| formula | system | method | remark | energy difference between polarization states (up minus down) [J/m2] |
|---|---|---|---|---|
| TaN/o-Hf₀.₅Zr₀.₅O₂/TaN stack in short circuit ((001)-oriented Pca2_1 film, Ta-terminated (111) electrodes) | 8 cation planes thick, ordered alloy, rock-salt TaN strained to fit the film, abrupt single-domain model, polarization counted from cubic fluorite, with 1/2 H added for each outermost cation at its top interface | spin-polarized r2SCAN+rVV10 on geometries relaxed without spin | not checked against measurements; an electrode reconstructed | -0.27 |
| tetragonal (P4mm) PbTiO₃(001) sandwiched between short-circuited Cr(001) electrodes | 16 cation planes thick, ending in TiO2 below and PbO above, bcc Cr strained to fit the film, abrupt single-domain model | RPBE on r2SCAN+rVV10 geometries | not checked against measurements; an energy is sensitive to spin | 0.38 |